crystal	case	theory	remark	result
reaction Ir(EtCp)(cod)* → Ir(EtCp)* + cod* on Ir(100)	cod: 1,5-cyclooctadiene	harmonic transition-state theory on RPBE//rev-vdW-DF2	only an estimate, as no saddle converged; the reactant is unbound in this method, so this means little	log₁₀ of the forward rate constant kf (s⁻¹) at 200 °C -20.4; log₁₀ of the forward rate constant kf (s⁻¹) at 300 °C -14.3; log₁₀ of the forward rate constant kf (s⁻¹) at 400 °C -10.1
BF2(ads) → BF(ads) + F(ads) on the Rh(100) surface	-	harmonic transition-state theory on optB88-vdW//rev-vdW-DF2	the same calculation in rev-vdW-DF2 missed its lab check on barriers	log₁₀ of the forward rate constant kf (s⁻¹) at 200 °C 4.4; log₁₀ of the forward rate constant kf (s⁻¹) at 300 °C 5.8; log₁₀ of the forward rate constant kf (s⁻¹) at 400 °C 6.7; log10 of the reverse rate constant in s⁻¹ at 300 °C, per site at unit coverages 7.7